Simulation summary

HSE06 on r2SCAN geometries gives a Ga atom (bonded to 4 O; to 5 O without the defect; 3.27 Å from the defect) at an O vacancy holding one H (charge -1; as H on metal; the missing O was bonded to 2 In and 2 Zn; nearest metals Zn at 1.8 Å, In at 2.1 Å, Zn at 2.1 Å, In at 2.4 Å and Ga at 3.3 Å) in amorphous InGaZnO4 (cooled at 270 K/ps) (remark: such values missed their lab check; a learned potential made the glass; it may ionize in a larger cell; metals trap two of the electrons, and in HSE06 such forms are almost never as stable as charge +1) a ⁷¹Ga QCC (C_Q) of 22.8 MHz.